Calculated properties

[r2SCAN] tin(IV) selenite [P2₁/c]: magnetization M = 0.00 μB/atom
[r²SCAN+U] Na₃Co₂O₅ (sodium cobalt oxide) [C2]: magnetization M = 0.00 μB/atom
[PBE] LaPd₂O₄ (lanthanum palladium oxide) [I4₁/a]: magnetization M = 0.05 μB/atom
[r2SCAN] Eu₂ScTaN₄ (europium scandium tantalum nitride) [P2/m]: magnetization M = 0.00 μB/atom
[r2SCAN] intermetallic LuTi₃ [P6₃/mmc]: magnetization M = 0.00 μB/atom
[r2SCAN] KRhS2 [R-3m]: magnetization M = 0.00 μB/atom
[rev-vdW-DF2] AgAuBr4 [P2/c]: magnetization M = 0.00 μB/atom
[r²SCAN+rVV10] K2SbI6 [P21/c]: magnetization M = 0.00 μB/atom
[r²SCAN+rVV10] BaPb₂(CO₃)₂F₂ [R3̄m]: magnetization M = 0.00 μB/atom
[r2SCAN] LiCaOF [P4/nmm]: magnetization M = 0.00 μB/atom
[r2SCAN] intermetallic LiPtPb [P6₃/mmc]: magnetization M = 0.00 μB/atom
[r²SCAN+rVV10] SnGe₅Te₃ [P3m1]: magnetization M = 0.00 μB/atom
[r2SCAN] KGeOsO₅ [C2/c]: magnetization M = 0.25 μB/atom
[PBE] Co₄As₉Te₃ [R3]: magnetization M = 0.00 μB/atom
[PBE] intermetallic CrIr [P4/mmm]: magnetization M = 0.00 μB/atom
[r2SCAN] SrTiF₅ (strontium titanium fluoride) [C2/c] (remark: the magnetic order is undecided): magnetization M = 0.00 μB/atom